Li3NbO4 (space group I-43m), Al substituting for Nb, 1 in 4 by HSE06 => calculated largest gap near E_F 3.240 eV, calculated highest occupied to lowest unoccupied eigenvalue gap 1.962 eV, total spin moment per cell 2 μB, maximum atom-resolved spin moment 0.587 μB
SrH2PbO2Br2 (space group Cm) by r²SCAN => ΔH_f -1.74 eV per atom
VZrCN (space group R-3m, no. 166) by LDA => D(E) averaged from about 0.4 eV below to about 0.4 eV above E_F 0.476 states/eV per atom
Ti3Ta2NbRu6 (space group P4mm, no. 99), neutral Ta vacancy defect (Vac_Ta) (next to 8 Ru, 4 Ta and 2 Ti), 24-atom cell by PBEsol => D(E) averaged from about 0.4 eV below to about 0.4 eV above E_F 0.434 states/eV per atom
(11-20)-oriented Ti3AsSe3 surface (space group P63/m, no. 176), 9.8 Å film by HSE06 => D(E) averaged from about 0.2 eV below to about 0.2 eV above E_F 0.310 states/eV per atom
(110)-oriented Zr4CN surface (space group I41md, no. 109), 10.8 Å film by HSE06 => D(E) averaged from about 0.2 eV below to about 0.2 eV above E_F 0.440 states/eV per atom
Ni2Cu3Al3 (space group P-62m), (10-10) surface, 16.8 Å film by MS-B86bl (remark: doubtful: it includes the strain energy of another functional's geometry) => specific surface energy 2.02 J/m^2
Hf2TiPd4As4 (space group P1, no. 1), neutral Pd-on-Hf antisite (Pd_Hf) (15-fold site), 33-atom cell by HSE06 => calculated highest occupied to lowest unoccupied eigenvalue gap 0.000 eV